First-principles data

compound  system  method  remark  isotropic hyperfine interaction constant of the ¹⁷O nucleus [MHz]  principal value of A(¹⁷O) with the smallest magnitude [MHz]  intermediate-magnitude principal value of the ¹⁷O hyperfine tensor [MHz]  ¹⁷O hyperfine tensor eigenvalue of greatest magnitude [MHz]
amorphous GaZnO_x (Ga/Zn = 5/1)  O atom (neighbours Ga at 1.81 Å (which has 3 O), Ga at 1.88 Å (4 O), Ga at 1.97 Å (5 O); 1.94 Å from the defect) at an O vacancy (charge +1; the missing O was bonded to 3 Ga; nearest metals Ga at 1.7 Å, Ga at 1.7 Å, Ga at 1.9 Å, Ga at 3.2 Å and Zn at 3.3 Å)  LAK on r²SCAN geometries  not checked against measurements; a learned potential made the glass; this form is never the stable one in HSE06  -47.3  -31.6  -31.9  -78.5